Calculated properties

| Crystal | Symmetry | Case | Functional | Remark | Result |
|---|---|---|---|---|---|
| HfNiSb | F-43m | interstitial He | r²SCAN | in a cell of 12 atoms | binding energy (BE) of one additional He atom -1.67 eV; ΔV_rel(He_i) 4.4 Å^3 |
| Sc2MgO4 | #227 | interstitial He atom | PBEsol | - | binding energy (BE) of one additional He atom -0.93 eV; ΔV_rel(He_i) 2.7 Å^3; net cell magnetic moment change ΔM for one added He atom 0.00 μB |